DFT results

formula; system; functional; remark; mean length of the stretching bonds [Å]
α-cristobalite SiO2(101) with 4.9 single silanols per nm²; "band of the antisymmetric N-C stretch of CH3 bonded to N (mixed with the rock of CH3 bonded to N; the higher in wavenumber of 2 such; 2 modes per cell) at the reacting site after the step O-Mo(NMe2)3* → O-MoH(NMe2)2* + MeN=CH2 (earlier: Mo(NMe2)4 binds at O-H and loses NMe2 as HNMe2), 1.6 nm² cell"; GGA-PBEsol; the product may have lower forms; 1.452